When the (001) surface of Ta<sub>8</sub>CuAu<sub>3</sub> (space group Pmmm) is calculated with DFT (r2SCAN), the work function is 4.0 eV.
When the (131) surface of NbMoN<sub>3</sub> (space group Cmcm) is calculated with DFT (r2SCAN), the work function is 4.7 eV.
We ran DFT (r2SCAN) on the (111) surface of ScRhB2 (space group Pnma) and found that its work function is 3.9 eV.
When the (110) surface of ScWN (space group P4/nmm) is calculated with DFT (r2SCAN), the work function is 4.1 eV.
We ran DFT (r2SCAN) on the (112) surface of V<sub>3</sub>Re<sub>4</sub>Al (space group I4/mmm) and found that its work function is 4.2 eV.
When the (02-27) surface of AgCr<sub>2</sub>Se<sub>4</sub> (space group R-3m) is calculated with DFT (r2SCAN), the work function is 5.6 eV.
When the (0001) surface of Ni<sub>5</sub>Al<sub>4</sub>As<sub>2</sub> (space group P-3m1) (no spin) is calculated with DFT (r2SCAN), the work function is 4.9 eV.
We ran DFT (r2SCAN) on the (110) surface of NbNi8 (space group I4/mmm) and found that its work function is 4.7 eV.
When the (130) surface of Sc2ZrO (space group Cmmm) is calculated with DFT (r2SCAN), the work function is 3.9 eV.
When the (0001) surface of PdNb<sub>9</sub>S<sub>16</sub> (space group P-3m1) is calculated with DFT (r2SCAN), the work function is 5.2 eV.
When the (111) surface of Ni<sub>6</sub>GeB<sub>2</sub> (space group Immm) (no spin) is calculated with DFT (r2SCAN), the work function is 5.1 eV.
When the (110) surface of Fe<sub>3</sub>CoAl<sub>4</sub> (space group P4/mmm) is calculated with DFT (r2SCAN), the work function is 4.6 eV.
When the (20-1) surface of Ta3GaSi5 (space group C2) is calculated with DFT (r2SCAN), the work function is 4.4 eV.
When the (001) surface of BaCaSn2 (space group Pmmn) is calculated with DFT (r2SCAN), the work function is 1.6 eV.
When the (100) surface of PdSbSe (space group P2<sub>1</sub>3) is calculated with DFT (r2SCAN), the work function is 4.9 eV.
When the (102) surface of Pt<sub>2</sub>Cu (space group Pnma) is calculated with r²SCAN+rVV10, the work function is 5.3 eV.
We ran DFT-PBEsol on the (103) surface of PaV<sub>2</sub>Si<sub>2</sub>C (space group P4/mmm) and found that its work function is 3.6 eV.
When the (10-11) surface of Ba<sub>13</sub>Au<sub>14</sub>Sb<sub>14</sub> (space group P-3) is calculated with DFT (r2SCAN), the work function is 3.8 eV.
When the (201) surface of LaCu<sub>4</sub>Al (space group Cmmm) is calculated with DFT (r2SCAN), the work function is 3.5 eV.
When the (001) surface of TaNi<sub>4</sub>PtTe<sub>2</sub> (space group I4/mmm) (no spin) is calculated with DFT (r2SCAN), the work function is 4.3 eV.
When the (103) surface of Ru<sub>2</sub>AlSi<sub>2</sub> (space group P4/mmm) is calculated with DFT (r2SCAN), the work function is 4.8 eV.
We ran DFT (r2SCAN) on the (109) surface of Zr6Pd2Zn (space group I4/mmm) and found that its work function is 3.9 eV.
When the (001) surface of Th<sub>2</sub>Tc<sub>3</sub>CoSi<sub>4</sub> (space group Ibam) (no spin) is calculated with DFT (r2SCAN), the work function is 2.9 eV.
We ran DFT (r2SCAN) on the (001) surface of Ruddlesden-Popper Sr<sub>2</sub>IrO<sub>4</sub> and found that its work function is 2.2 eV.
We ran DFT (r2SCAN) on the (123) surface of Sc<sub>5</sub>Zr<sub>2</sub>Ta<sub>3</sub>Os<sub>10</sub> (space group C2/m) and found that its work function is 4.4 eV.
When the (0001) surface of Cu3Sn (space group P63/mmc) is calculated with DFT (r2SCAN), the work function is 4.7 eV.
We ran DFT (r2SCAN) on the (010) surface of Ta<sub>2</sub>W<sub>2</sub>Co<sub>2</sub>PbSn (space group Cmcm) and found that its work function is 4.2 eV.
We ran DFT (r2SCAN) on the (221) surface of Cu3Au-type Pt<sub>3</sub>Sn and found that its work function is 4.9 eV.
When the (114) surface of D022 TaPt3 (space group I4/mmm) is calculated with DFT (r2SCAN), the work function is 4.9 eV.
When the (010) surface of NiRhBi<sub>4</sub> (space group P2<sub>1</sub>/c) (no spin) is calculated with r²SCAN+rVV10, the work function is 3.9 eV.
We ran DFT (r2SCAN) on the (11-26) surface of Zr<sub>9</sub>O<sub>2</sub>N<sub>4</sub> (space group P-3c1) and found that its work function is 2.9 eV.
We ran DFT (r2SCAN) on the (012) surface of Pd<sub>7</sub>Se<sub>2</sub> (space group P2<sub>1</sub>/c) and found that its work function is 5.0 eV.